Calculated properties

With PBE, we obtain for MgSeTe₄Zn₄ (Imm2, no. 44) (-2.4% strain applied along the [001] axis) a mean electron mass of 0.10 m_e.
Calculations on GeHfO₄ (P4̄2₁m, no. 113) with PBE yield a mean electron mass of 0.42 m_e.
Calculations on C₂HfSi (P3m1, no. 156) with LDA yield a mean electron mass of 0.60 m_e.
With revPBE+SOC, we obtain for a sheet of Sb2Se2Te (+0.75% biaxial strain in its plane) a mean electron mass of 0.11 m_e.
With PBEsol, we obtain for Hf₃O₈Zr (P4/mmm, no. 123) (remark: doubtful) a mean electron mass of 0.88 m_e.
Calculations on InGaAlP3 (P3m1) with PBE yield a mean electron mass of 0.11 m_e.
With PBE+D3(BJ), we obtain for SnCl4 (P2/c) (+2.4% biaxial strain in the (001) plane, other dimensions held) a mean electron mass of 0.83 m_e.
With GLLB-SC, we obtain for an ultrathin sheet of BiGeSbTe₄ (in-plane εxx = εyy = -0.5%) a mean electron mass of 0.12 m_e.
Calculations on AgP₂ (P2₁/c, no. 14) ((001) biaxial strain, ε = +1%) with PBEsol (remark: doubtful) yield a mean electron mass of 0.38 m_e.
Calculations on Mg₅O₆Zn (C2/m, no. 12) ((001) biaxial strain, ε = +2.4%) with PBEsol yield a mean electron mass of 0.32 m_e.
With GFN1-xTB (tight binding), we obtain for GeN₈Si₄Zr (I4̄, no. 82) a mean electron mass of 4.13 m_e.
With GFN1-xTB (tight binding), we obtain for GeSi₅ (Pm, no. 6) (remark: doubtful: the gap is so narrow that the bands may be inverted) a mean electron mass of 0.33 m_e.
With SCAN, we obtain for Sn3PtS8 (P-3m1) a mean electron mass of 0.57 m_e.
With PBEsol, we obtain for GeS₈Sb₂Sc₂Sn (C222, no. 21) ((001)-plane biaxial strain: +4.5%, cell clamped out of plane) a mean electron mass of 0.12 m_e.
With PBE, we obtain for BaSrZrSnO6 (F-43m) a mean electron mass of 0.44 m_e.
Calculations on Mo₂Se₃Te (Imm2, no. 44) with rev-vdW-DF2 (remark: doubtful) yield a mean electron mass of 0.55 m_e.
With LDA, we obtain for MgO₅TiZr (Amm2, no. 38) (sheared by +3% between the [100] and [010] axes) (remark: doubtful) a mean electron mass of 2.85 m_e.
Calculations on an ultrathin sheet of GeO with GLLB-SC yield a mean electron mass of 0.57 m_e.
With LDA, we obtain for AlInN₃Sc (Imm2, no. 44) a mean electron mass of 0.52 m_e.
With rev-vdW-DF2, we obtain for Ge₂S₅SbSc (P3m1, no. 156) (remark: doubtful) a mean electron mass of 0.78 m_e.
Calculations on FeHf₂LiO₆ (Amm2, no. 38) with r2SCAN (remark: not the ground state; doubtful) yield a mean electron mass of 4.84 m_e.
With GFN1-xTB (tight binding), we obtain for TiO2-II (Pbcn) (-0.5% uniaxial strain along [001]) (remark: doubtful) a mean electron mass of 4.34 m_e. Experiment gives unstrained TiO2 (anatase, I41/amd) an electron mass of 1 m_e (approximate).
Calculations on FeNa₄O₃ (Cc, no. 9) (-1% strain applied along the [001] axis) with PBEsol yield a mean electron mass of 0.45 m_e.
Calculations on Al₃As₂GaP₂ (P3m1, no. 156) with LDA (remark: doubtful) yield a mean electron mass of 0.13 m_e.